LDA+SOC run on trigonal CsRbMgCrH6 (space group #156) (remark: doubtful: it includes the strain energy of another functional's geometry) finished: mixing enthalpy with respect to P-3m1 Cs2MgCrH6 and P-3m1 Rb2MgCrH6 = 1.985 meV/atom